Computed values

At the GFN1-xTB (tight binding) level, 19H-SiC (uniaxial strain ∥ [0001]: +4.5%) shows a theoretical smallest direct gap of 2.996 eV. Experiment gives unstrained SiC (3C, F-43m) a smallest direct gap of 6.0 eV (298 K).
According to PBEsol, orthorhombic HfTiN [Cmmm] ((001) biaxial strain, ε = +3%) has a volume of 14.2 Å³/atom.
According to PBE, orthorhombic RuMoSi4 [Cmme] has a density of 6.347 g/cm³, a mean distance to the nearest neighbour of 2.515 Å, a lattice constant a of 4.531 Å, a lattice constant b of 7.770 Å, a lattice constant c of 9.194 Å and a mean distance from the Ru site to its 10 nearest neighbours of 2.620 Å.
According to PBE, Ti4B3C [Pm] (+0.8% biaxial strain in the (001) plane) has a density of states within about 0.2 eV of the Fermi level of 0.478 states/eV per atom, an energy relative to the unstrained cell of 1.957 meV/atom and a mean in-plane stress, positive in tension of 3.863 GPa.
According to PBEsol, monoclinic In2GaAl3N6 [Cm] (+1.5% [100]/[010] shear strain) has a mean distance to the nearest neighbour of 1.939 Å, a shortest distance from Ga to its first shell of neighbours of 1.937 Å and a longest distance from Ga to its first shell of neighbours of 2.019 Å.
At the EAM (force field) level, orthorhombic Ni2AgCuAl2 [Amm2] ((001) biaxial strain, ε = +1.2%) (remark: doubtful: it relaxed to a cell whose proportions differ from the given one's by over 8%) shows an energy relative to the unstrained cell of 1.840 meV/atom and a mean in-plane stress, positive in tension of 1.482 GPa.
According to AM05, LuPb2SbO6 [P4/mmm] (remark: doubtful: the gap is so narrow that the bands may be inverted) has an electron effective mass of 0.39 m_e.
At the PBEsol level, trigonal KScMo2O8 [P-3m1] (P = 1.5 GPa) shows a theoretical smallest direct gap of 3.640 eV.